AuIn2Se4 (I-4)
functional: r2SCAN+rVV10
total DOS at the Fermi energy calculated with SOC: 0.77 per eV per atom

C12H10CuN12 (P-1)
functional: HSE06
largest magnitude of the magnetisation integrated over one Cu-centred atomic sphere: 0.74 Bohr magnetons

La5Pd2Sn (I4/mcm)
functional: r2SCAN
worst-axis ρ_0λ: 41.9 ×10⁻¹⁶ Ω m²
degree of transport spin polarisation: -2 %

MgPtAu (Cmcm)
functional: r2SCAN
unscreened plasma energy of the conduction electrons: 5.92 eV
smallest principal Drude plasma energy ħω_p: 5.40 eV
plasmonic figure of merit −ε′/ε″ at 633 nm: 0.46
α_s (opaque sample): 36 %
visible transmittance T_vis at a film thickness of 10 nm: 26 %
hyperbolic bandwidth: 0.00 eV

Ir2In5 (C2/c)
functional: r2SCAN
total DOS at the Fermi energy calculated with SOC: 0.30 per eV per atom

Nb3VMo (C2/m)
functional: r2SCAN
elastic constant C11: 250 GPa
elastic constant C12: 132 GPa
elastic constant C13: 142 GPa
elastic constant C22: 249 GPa
elastic constant C23: 138 GPa
elastic constant C33: 247 GPa

Li2Sr4Si4ON8 (P4/mnc)
functional: r2SCAN shifted to the HSE06 gap
ordinary refractive index at 589 nm: 2.08
refractive index along the c axis at 589 nm: 2.06

Mg3MnCo2 (Fd-3m)
functional: r2SCAN
density of states at the Fermi level: 0.64 per eV per atom

ZnCrO4 (P21/c)
functional: r2SCAN
electron mass parallel to the b-axis: 2.7 m_e
electron effective mass at 10° from the c axis: 2.8 m_e
effective electron mass at 10° to the a* axis: 7.5 m_e

KSn2Se4 (Cm)
functional: r2SCAN+rVV10 shifted to the HSE06 gap
calculated E_onset − E_g: 0.25 eV
optical absorption edge at 10 μm⁻¹ (direct transitions only): 2.85 eV
α_dir(589 nm): 0.00 per μm
theoretical maximum power conversion efficiency of a 0.5 μm thick solar cell from direct absorption: 14.6 %

CaHf2Pt2 (I4/mmm)
functional: r2SCAN
remark: metallic, and in good metals electrons carry most of the heat
Pugh ratio (K/G): 2.83
v_l: 3.88 km s⁻¹
transverse wave speed c_T: 1.90 km s⁻¹
average acoustic velocity: 2.14 km s⁻¹
θ_Debye: 225 K
minimum lattice thermal conductivity κ_min: 0.53 W m-1 K-1

Ti3Ge (I-4)
functional: r2SCAN
average Bader charge of Ti: 0.70 e
average Bader charge of Ge: -2.10 e